DFT results

N occupying the oxygen site in a-InGaZnO4, charge 0, with N bonded to Ga at 1.93 Å, Zn at 2.02 Å, In at 2.13 Å, Zn at 2.29 Å by r2SCAN meta-GGA (remark: a learned potential made the glass) => Bader charge of that N -1.19 e